We ran r2SCAN+rVV10 on the etch step (*N)SiF3 + CF4(g) → *N(CF3) + SiF4(g) (CF4 breaking the last Si-N back bond; once the site has reacted with 2 HF) on F/NH-terminated a-Si3N4 (4.3 F/nm², 4.3 NH/nm²) (Si site, reactant r(Si-F) = 1.57, 1.58, 1.58 Å and r(Si-N) = 1.67 Å, rupture of the 1.67 Å bond, A_cell = 1.16 nm²) (remark: not checked against measurements; its edge-sharing tetrahedra may be unusually reactive; one patch of a glass that a learned potential made; one site of one small amorphous model; the surface is metastable, as it has a lower form) and found that its energy of the separated products relative to the separated reactants is -0.58 eV, its reaction energy from separated reactants to adsorbed products is -0.95 eV and its energy required to desorb the volatile reaction product is 0.37 eV.

We ran rev-vdW-DF2 on the reaction PtO(MeCp)* → PtO* + (MeCp)* on Pt(111) (remark: this method puts whole depositions too far uphill; an adsorbate's ring lies on the surface, and has nearly left its metal) and found that its reaction energy at infinite separation of the adsorbed species is -0.24 eV.